First-principles data

Compound & Case & Method & Remark & Initial-state In 1s binding energy relative to the average for indium in the defect-free film [eV] & In 1s binding energy shift in the initial-state approximation, relative to the same atom without the defect [eV] \\
\hline
InGaZnO4 (amorphous) & In atom (bonded to 6 O; 3.86 Å from the defect) at an O vacancy holding one H (charge +1; as H on metal; the missing O was bonded to 2 Ga and 1 Zn; nearest metals Ga at 1.8 Å, Zn at 1.8 Å, Ga at 2.9 Å, Zn at 3.8 Å and Ga at 3.9 Å) & DFT-r2SCAN & not checked against measurements; a learned potential made the glass; without the cell's charged background, about 0.2 eV higher per unit of positive charge; with the core hole its sign may differ & -0.19 & -0.02 \\